Task: estimate the rev-vdW-DF2 result for CHCHCHCHCH on CO-precovered Rh(111) (4.0 CO/nm²) (slab cell with a surface area of 1.01 nm²).
Answer: nearest surface Rh distance from adsorbate C 2.02 angstrom and longest C-C bond length in the adsorbate 1.46 angstrom